{"compound": "Mo(110) with one threefold-site O atom per two top-layer Mo atoms (2×1 periodicity)", "system": "surface Mo atom (bonded to H, O and 10 Mo, and to Ge of the adsorbate; 1.1 Å below the adsorbate-free surface's top heavy atom; one of 2 alike) beside reacted GeH4 (split into GeH3 (on Mo) and H (on Mo)), adsorbed at a surface density of 0.89 × 10¹⁴ per cm²", "method": "r2SCAN ΔSCF on r2SCAN+rVV10 geometries", "remark": "its lab check passed, but had no case like this; other products may be lower", "core-level Mo 3d5/2 binding energy (from the Fermi level, calibrated to one measured line) [eV]": 228.03, "core-level Mo 3d5/2 binding-energy shift (relative to the substrate's own line) [eV]": 0.14, "initial-state part of the Mo 3d5/2 shift (relative to the substrate's own line) [eV]": 0.22, "final-state (screening) part of the Mo 3d5/2 shift (relative to the substrate's own line) [eV]": -0.08}